{"formula": "SrVZnF6", "sg": "P312", "case": "(11-20) surface, 5.4 Å film", "xc": "DFT-r2SCAN", "largest local magnetic moment (spin contribution) [μB]": 2.301}
{"formula": "cubic intermetallic Ti₃Fe", "sg": "Pm3̄n", "xc": "DFT (LDA)", "electronic DOS in a window of about ±0.4 eV centered on the Fermi energy [states/eV per atom]": 1.671}